First-principles data

* AgCu₂F₈ (I222): HSE computed least direct gap 2.21 eV